First-principles data

MnNa2S2 (space group Ibam, No. 72), cell parameters taken from Na2CoS2 by r2SCAN => shear modulus (Hill average) 16.66 GPa, Young's modulus (Hill average) 44.72 GPa, largest spin moment on one atom 4.258 μB, Poisson's ratio (Hill average) 0.342, longitudinal speed of sound in a polycrystal 5.075 km/s, transverse speed of sound in a polycrystal 2.485 km/s
MoFe8 (space group I4/mmm) by PET-OMat-S (machine-learned potential) => shear modulus (Hill average) 69.30 GPa, Young's modulus (Hill average) 156.7 GPa, elastic constant C11 204.0 GPa, elastic constant C12 -63.26 GPa, elastic constant C13 60.17 GPa, elastic constant C33 129.1 GPa
AgZrGe (space group P4/nmm, No. 129) by MACE-MPA-0 (machine-learned potential) => shear modulus (Hill average) 57.02 GPa, Young's modulus (Hill average) 148.1 GPa, elastic constant C11 185.6 GPa, elastic constant C12 106.8 GPa, elastic constant C13 81.96 GPa, elastic constant C33 191.7 GPa
Zr2IrGa3 (space group R-3m) by PET-OMat-S (machine-learned potential) => shear modulus (Hill average) 71.09 GPa, Young's modulus (Hill average) 181.9 GPa, elastic constant C11 216.9 GPa, elastic constant C12 95.11 GPa, elastic constant C13 90.27 GPa, elastic constant C33 251.1 GPa
Ga4AsTe3 (space group Cmmm, No. 65) by PET-OMAD-S (machine-learned potential) => shear modulus (Hill average) 27.13 GPa, Young's modulus (Hill average) 70.69 GPa, Poisson's ratio (Hill average) 0.303, longitudinal speed of sound in a polycrystal 3.786 km/s, transverse speed of sound in a polycrystal 2.015 km/s, elastic Debye temperature 236.1 K
C2H8Cl2N4S2Zn (space group P-1, No. 2) by rVV10 => shear modulus (Hill average) 6.15 GPa, Young's modulus (Hill average) 15.93 GPa, Poisson's ratio (Hill average) 0.296
Pd2YSb (space group P63/mmc, No. 194) by PET-OMat-S (machine-learned potential) => shear modulus (Hill average) 34.87 GPa, Young's modulus (Hill average) 93.72 GPa, elastic constant C11 157.5 GPa, elastic constant C12 89.66 GPa, elastic constant C13 72.89 GPa, elastic constant C33 125.4 GPa
C7H6ClN3O4S2 (space group P1) by r2SCAN+D3(BJ) => shear modulus (Hill average) 9.22 GPa, Young's modulus (Hill average) 23.59 GPa, Poisson's ratio (Hill average) 0.279
Mo5Mn4Ta (space group P4/mmm, No. 123) by PET-OMat-S (machine-learned potential) => shear modulus (Hill average) 60.01 GPa, Young's modulus (Hill average) 161.4 GPa, elastic constant C11 238.8 GPa, elastic constant C12 150.4 GPa, elastic constant C13 130.3 GPa, elastic constant C33 264.5 GPa
Al2Co2Ti (space group R3m, No. 160) by EAM (force field) (remark: doubtful: it relaxed to a cell whose proportions differ from the given one's by over 8%) => shear modulus (Hill average) 45.22 GPa, Young's modulus (Hill average) 119.0 GPa, elastic constant C11 185.3 GPa, elastic constant C12 80.15 GPa, elastic constant C13 64.05 GPa, elastic constant C33 184.0 GPa
V2TiHfSi4 (space group Pmmm, No. 47) by MACE-MPA-0 (machine-learned potential) => shear modulus (Hill average) 48.54 GPa, Young's modulus (Hill average) 130.9 GPa, Poisson's ratio (Hill average) 0.349, longitudinal speed of sound in a polycrystal 5.722 km/s, transverse speed of sound in a polycrystal 2.758 km/s, elastic Debye temperature 380.0 K
Ga2Hf6Si (space group P4/mmm, No. 123) by MACE-MPA-0 (machine-learned potential) => shear modulus (Hill average) 22.37 GPa, Young's modulus (Hill average) 62.64 GPa, elastic constant C11 191.2 GPa, elastic constant C12 37.32 GPa, elastic constant C13 82.91 GPa, elastic constant C33 151.3 GPa
Cu2CdSnSe3Te (space group Aem2) by PET-OMAD-S (machine-learned potential) => shear modulus (Hill average) 18.74 GPa, Young's modulus (Hill average) 50.57 GPa, highest zone-centre vibration of the computed cell 219.9 cm⁻¹, energy relative to the Cm order 1.828 meV/atom, Poisson's ratio (Hill average) 0.349, longitudinal speed of sound in a polycrystal 3.692 km/s
NiCoZr4Ge2Si2 (space group Cm, No. 8) by PET-OMat-S (machine-learned potential) => shear modulus (Hill average) 80.09 GPa, Young's modulus (Hill average) 202.7 GPa, Poisson's ratio (Hill average) 0.266, longitudinal speed of sound in a polycrystal 6.039 km/s, transverse speed of sound in a polycrystal 3.412 km/s, elastic Debye temperature 443.7 K
CrTi2SiC4 (space group P3m1) by PET-OMat-S (machine-learned potential) => shear modulus (Hill average) 65.29 GPa, Young's modulus (Hill average) 173.6 GPa, elastic constant C11 291.2 GPa, elastic constant C12 132.6 GPa, elastic constant C13 124.1 GPa, elastic constant C33 206.2 GPa
MgTlO6I (space group P312) by r2SCAN => shear modulus (Hill average) 55.08 GPa, Young's modulus (Hill average) 145.1 GPa, elastic constant C11 242.1 GPa, elastic constant C12 105.4 GPa, elastic constant C13 82.77 GPa, elastic constant C33 180.8 GPa
CrTi4C2N3 (space group I4mm, No. 107) by MACE-MPA-0 (machine-learned potential) (remark: not the ground state) => shear modulus (Hill average) 172.3 GPa, Young's modulus (Hill average) 421.6 GPa, elastic constant C11 502.8 GPa, elastic constant C12 171.0 GPa, elastic constant C13 106.8 GPa, elastic constant C33 516.9 GPa
SrAuSn3 (space group I4mm) by PET-OMat-S (machine-learned potential) => shear modulus (Hill average) 3.14 GPa, Young's modulus (Hill average) 9.22 GPa, elastic constant C11 54.17 GPa, elastic constant C12 51.89 GPa, elastic constant C13 44.26 GPa, elastic constant C33 65.78 GPa
W5Al (space group C2/m, No. 12) by EAM (force field) => shear modulus (Hill average) 116.1 GPa, Young's modulus (Hill average) 298.3 GPa, Poisson's ratio (Hill average) 0.285, longitudinal speed of sound in a polycrystal 4.893 km/s, transverse speed of sound in a polycrystal 2.683 km/s, elastic Debye temperature 351.7 K
CdCr2TiO6 (space group R3) by SevenNet-0 (machine-learned potential) => shear modulus (Hill average) 57.78 GPa, Young's modulus (Hill average) 154.9 GPa, elastic constant C11 259.7 GPa, elastic constant C12 145.2 GPa, elastic constant C13 112.4 GPa, elastic constant C33 213.6 GPa
Lu6TeSSe (space group Cm, No. 8) by PET-OMat-S (machine-learned potential) => shear modulus (Hill average) 28.45 GPa, Young's modulus (Hill average) 71.80 GPa, Poisson's ratio (Hill average) 0.262, longitudinal speed of sound in a polycrystal 3.059 km/s, transverse speed of sound in a polycrystal 1.737 km/s, elastic Debye temperature 196.1 K
Rh4ZrY3 (space group P4/mmm, No. 123) by PET-OMAD-S (machine-learned potential) => shear modulus (Hill average) 35.47 GPa, Young's modulus (Hill average) 96.91 GPa, elastic constant C11 161.6 GPa, elastic constant C12 101.9 GPa, elastic constant C13 99.28 GPa, elastic constant C33 160.8 GPa
SnPbLa2O6 (space group R3, No. 146) by SevenNet-0 (machine-learned potential) => shear modulus (Hill average) 30.75 GPa, Young's modulus (Hill average) 82.24 GPa, elastic constant C11 165.2 GPa, elastic constant C12 100.3 GPa, elastic constant C13 60.75 GPa, elastic constant C33 76.67 GPa
Hg4SSe3 (space group P3m1) by PBEsol => shear modulus (Hill average) 14.16 GPa, Young's modulus (Hill average) 38.97 GPa, elastic constant C11 72.44 GPa, elastic constant C12 46.31 GPa, elastic constant C13 37.90 GPa, elastic constant C33 85.03 GPa
Ga12V (space group Im-3, No. 204) by PET-OMat-S (machine-learned potential) => shear modulus (Hill average) 16.20 GPa, Young's modulus (Hill average) 44.38 GPa, elastic constant C11 73.91 GPa, elastic constant C12 48.14 GPa, elastic constant C44 18.88 GPa, Poisson's ratio (Hill average) 0.370
InMg2SrGe (space group I4mm, No. 107) by PET-OMat-S (machine-learned potential) => shear modulus (Hill average) 26.12 GPa, Young's modulus (Hill average) 63.89 GPa, elastic constant C11 67.78 GPa, elastic constant C12 20.91 GPa, elastic constant C13 23.76 GPa, elastic constant C33 74.29 GPa
Ti4Cu2Co (space group R-3m, No. 166) by EAM (force field) (remark: doubtful: it relaxed to a cell whose proportions differ from the given one's by over 8%) => shear modulus (Hill average) 35.90 GPa, Young's modulus (Hill average) 96.75 GPa, elastic constant C11 175.8 GPa, elastic constant C12 79.26 GPa, elastic constant C13 63.84 GPa, elastic constant C33 185.5 GPa
FeSn5 (space group I4/mcm) by PET-OMat-S (machine-learned potential) => shear modulus (Hill average) 15.48 GPa, Young's modulus (Hill average) 42.21 GPa, elastic constant C11 80.94 GPa, elastic constant C12 25.54 GPa, elastic constant C13 41.82 GPa, elastic constant C33 86.98 GPa
BiMnLi (space group P4/nmm, No. 129) by MACE-MPA-0 (machine-learned potential) (remark: not the ground state) => shear modulus (Hill average) 5.47 GPa, Young's modulus (Hill average) 15.29 GPa, elastic constant C11 46.08 GPa, elastic constant C12 5.97 GPa, elastic constant C13 20.76 GPa, elastic constant C33 40.78 GPa
Zn4Mg2SeTe5 (space group P3m1, No. 156) by PET-OMat-S (machine-learned potential) => shear modulus (Hill average) 17.03 GPa, Young's modulus (Hill average) 44.61 GPa, elastic constant C11 64.55 GPa, elastic constant C12 26.39 GPa, elastic constant C13 23.29 GPa, elastic constant C33 77.02 GPa
Pd5Ni2Sb (space group I4/mmm) by PET-OMat-S (machine-learned potential) => shear modulus (Hill average) 42.22 GPa, Young's modulus (Hill average) 116.3 GPa, elastic constant C11 212.4 GPa, elastic constant C12 121.3 GPa, elastic constant C13 144.6 GPa, elastic constant C33 174.2 GPa
MoCrBaO6 (space group Cm, No. 8) by MACE-MPA-0 (machine-learned potential) (remark: doubtful: it relaxed to a cell whose proportions differ from the given one's by over 8%) => shear modulus (Hill average) 11.32 GPa, Young's modulus (Hill average) 31.53 GPa, Poisson's ratio (Hill average) 0.393, longitudinal speed of sound in a polycrystal 4.258 km/s, transverse speed of sound in a polycrystal 1.790 km/s, elastic Debye temperature 222.3 K